Computed values

AlLa5Se4 (I4/m) / HSE06 / computed E_gap: 0.00 eV
La3Y5S8 (R-3m) / HSE06 / computed E_gap: 0.00 eV
wurtzite InSb (P63mc) / GW (G₀W₀@HSE06) / computed E_gap: 0.39 eV; vs experiment: InSb (ZnS type, F-43m): band gap 0.17 eV (298 K)
Au3Ba2RhSn4 (P-4m2) / r²SCAN / computed E_gap: 0.00 eV